{"compound": "gas-phase ion-pair formation e⁻ + GaMe2(StBu) → GaMe(StBu)⁺ + CH3⁻ + e⁻", "method": "B2GP-PLYP-D3(BJ)//ωB97X-D3(BJ)", "remark": "not checked against measurements", "thermochemical threshold energy at 0 K [eV]": 9.18}